DFT results

Formula	Symmetry	Case	Method	Result
Br6 K1 V1	C2/m, no. 12	-	PET-OMat-S (machine-learned potential)	volume 36.7 Å³/atom
PbTe (lead(II) telluride)	Pnma, no. 62	constrained to the TiTe lattice	PBEsol	mean distance to the nearest neighbour 2.780 Å; mean distance from the Pb site to its 8 nearest neighbours 2.875 Å
ordered CaTe0.2Se0.8	Immm, no. 71	-	r2SCAN	density 3.902 g/cm³; mean distance to the nearest neighbour 2.970 Å; lattice constant a 4.253 Å; lattice constant b 6.044 Å; lattice constant c 21.32 Å; mean distance from the Ca site to its 6 nearest neighbours 3.016 Å
Bi8 Pd3 Rh1	C2/m, no. 12	-	PBEsol	bulk modulus 64 GPa
Br6 Cs1 Mg1 Sb1	P312, no. 149	-	LDA	elastic constant C33 16.53 GPa; elastic constant C44 7.30 GPa; Poisson's ratio (Hill average) 0.362; longitudinal speed of sound in a polycrystal 2.464 km/s; transverse speed of sound in a polycrystal 1.147 km/s; elastic Debye temperature 116.0 K
Cl3 Cs2 Tl1	Immm, no. 71	biaxially strained by +1.5% in the (001) plane, cell otherwise fixed	PET-OMAD-S+D3(BJ) (machine-learned potential)	lowest optical phonon at the zone centre (negative if imaginary) -51.53 cm⁻¹
F6 Hg1 Na3	R3, no. 146	-	r2SCAN	lowest optical phonon at the zone centre (negative if imaginary) 13.17 cm⁻¹
ordered K0.5Na0.5TlI2	P2/m, no. 10	+3% axial strain along [100] at fixed cross-section	r2SCAN	lowest optical phonon at the zone centre (negative if imaginary) 22.89 cm⁻¹; mean electronic relative permittivity 3.784; long-wavelength refractive index (mean over directions) 1.945
half-Heusler TiPtGe	-	uniaxial strain ∥ [001]: -1%	HSE06	computed smallest direct gap 2.593 eV; energy relative to the unstrained cell 0.695 meV/atom; uniaxial stress, positive in tension -1.341 GPa
Cu1 S3 Sc1 Sn1	Ama2, no. 40	-	PBEsol	mean electron effective mass 0.52 m_e
Ni2In	Fd-3m	-	HSE12s	density of states within about 0.2 eV of the Fermi level 0.680 states/eV per atom
Nb1 Pt1 Se4	P2/m, no. 10	-	MS0	computed band gap 0.00 eV